* Mg$_{10}$NiRh$_{7}$Bi$_{2}$ (space group I4/mmm, #139), widely separated impurity pair: PBEsol (remark: doubtful) interaction energy of the pair (negative for attraction) 0.001 eV